Task: estimate the DFT (PBEsol) result for TiNiSi2 (P4/mmm) (+1.6% uniaxial strain along [001]).
Answer: mean transverse normal strain -0.472 %

Task: estimate the DFT (PBEsol) result for AlVC2 (P3m1) (-2% uniaxial strain along [0001]).
Answer: mean transverse normal strain 0.431 %

Task: estimate the DFT-LDA result for Fe3Co2Ni (P4/mmm) (+3% uniaxial strain along [001]).
Answer: mean transverse normal strain -1.417 %

Q: What does DFT (PBE) give for AgCu2Sb (P3m1) (-1.5% uniaxial strain along [11-20])?
A: The mean transverse normal strain is 0.736 %.

Task: estimate the DFT-LDA result for TiSi3C4 (P3m1) (-1.5% uniaxial strain along [11-20]).
Answer: mean transverse normal strain 0.307 %

Q: What does DFT (PBE) give for SiO2 (P6222) (+1% uniaxial strain along [0001])?
A: The mean transverse normal strain is -0.409 %.

Task: estimate the PBE+D3(BJ) result for 1T-SnSe2 (P-3m1) (-0.75% uniaxial strain along [1-100]).
Answer: mean transverse normal strain 0.246 %

Task: estimate the DFT (PBEsol) result for ZrMoN2 (P-3m1) (+2% uniaxial strain along [0001]).
Answer: mean transverse normal strain -0.505 %

Task: estimate the DFT (PBE) result for Ta3NbC2N2 (P3m1) (-1% uniaxial strain along [0001]).
Answer: mean transverse normal strain 0.451 %

Task: estimate the DFT (PBE) result for Cd3SeTe2 (P3m1) (+1% uniaxial strain along [1-100]).
Answer: mean transverse normal strain -0.327 %

Q: What does r2SCAN meta-GGA give for TiNbAlC (P-3m1) (-3% uniaxial strain along [0001])?
A: The mean transverse normal strain is 0.757 %.

Task: estimate the DFT-LDA result for MgZnCu (Imma) (+3.6% uniaxial strain along [100]) (remark: doubtful).
Answer: mean transverse normal strain -0.845 %